a free-standing (110) film of 10 cation layers cut from zinc blende (F-43m) AlN, indexed on a 4.4 × 4.4 × 4.4 Å cell, 2×2 cell, with 3 H2O taken up on each face per 54 Å² cell
functional: r2SCAN+rVV10
remark: not checked against measurements
σ_surf along the 6.17 Å cell vector (tension-positive convention): 2.83 N/m
in-plane surface stress normal to the 6.17 Å lattice vector (positive = tensile): 0.27 N/m
unsigned shear surface stress along the cell's 6.17 Å side: 0.06 N/m